Crystal, Space group, Method, Result
RuYF6, R-3, r2SCAN, electron occupation of the 4d subshell per yttrium atom 0.9; Y 4d-band center vs. VBM (occupied states) -6.01 eV; electron occupation of the 4d subshell per ruthenium atom 6.0; Ru 4d-band center vs. VBM (occupied states) -2.33 eV; electron occupation of the 2p subshell per fluorine atom 5.6; F 2p-band center vs. VBM (occupied states) -5.44 eV
Np3NaCs3S8, R-3m, r2SCAN+rVV10 shifted to the HSE06 gap, ordinary refractive index at 589 nm 2.45; index of refraction along c at a wavelength of 589 nm 2.19
SnTiO4, I41md, r2SCAN, electron effective mass 1.10 m0
yavapaiite-type BaHfP2O8, -, GW (G₀W₀@r2SCAN), computed band gap Eg 8.22 eV
Co3VTi4, Pmmm, r2SCAN, electron occupation of the 3d subshell per titanium atom 3.0; centroid of the occupied Ti 3d PDOS (EF = 0) -2.05 eV; electron occupation of the 3d subshell per vanadium atom 4.0; centroid of the occupied V 3d PDOS (EF = 0) -1.62 eV; electron occupation of the 3d subshell per cobalt atom 7.8; centroid of the occupied Co 3d PDOS (EF = 0) -2.51 eV
NiCoGeO4, Imma, r2SCAN+U shifted to the HSE06 gap, refractive index n along [100] at λ = 589 nm 2.05; refractive index along the b axis at 589 nm 2.04; index of refraction along c at a wavelength of 589 nm 2.05
IrRhV2, Cmmm, r2SCAN, electron occupation of the 3d subshell per vanadium atom 3.8; centroid of the occupied V 3d PDOS (EF = 0) -2.16 eV; electron occupation of the 4d subshell per rhodium atom 8.2; centroid of the occupied Rh 4d PDOS (EF = 0) -3.25 eV; electron occupation of the 5d subshell per iridium atom 7.9; centroid of the occupied Ir 5d PDOS (EF = 0) -3.62 eV
CuSO4, P-1, HSE06, computed band gap Eg 3.86 eV